Computed values

| compound | space group | functional | remark | result |
|---|---|---|---|---|
| Zn$_2$Sn$_3$O$_8$ | P6$_3$mc | r2SCAN meta-GGA | signs depend on the cell's orientation | piezoelectric strain coefficient d$_{15}$ -5.2 pC/N; piezoelectric strain coefficient d$_{31}$ -0.3 pC/N; piezoelectric strain coefficient d$_{33}$ -0.8 pC/N |
| Na$_2$Ga$_2$GeSe$_6$ | Fdd2 | r2SCAN+rVV10 and r2SCAN | - | C$_{11}$ 57.1 GPa; C$_{12}$ 18.9 GPa; C$_{13}$ 26.9 GPa; C$_{22}$ 47.0 GPa; C$_{23}$ 15.1 GPa; C$_{33}$ 31.8 GPa |